First-principles data

Crystal; Space group; Theory; Remark; Result
Heusler Ru₂SiV; -; DFT-PBEsol; "not the ground state; doubtful: two programs disagree under PBEsol"; extinction coefficient at 193 nm 2.426
TlRbLi2Te2; P4mm; WC; doubtful: it includes the strain energy of another functional's geometry; energy of formation -0.84 eV/atom